Computed values

MoGa4 in Immm
functional: GGA-PBEsol
lattice constant b: 5.920 Å
lattice constant c: 7.394 Å
density: 7.390 g/cm³
mean distance to the nearest neighbour: 2.441 Å

orthorhombic SrMn3O7 in Pmmn
functional: PBE+U
largest spin moment on one atom: 3.020 μB